formula & space group & theory & result \\
\hline
Ag3Au7Zn2 & P2/m & DFT-r2SCAN & N(E_F) 0.27 per eV per atom \\
NbFe6Al6 & Immm & DFT-r2SCAN & volume magnetization μ_0M 0.81 T; spin polarisation P(E_F) 11 % \\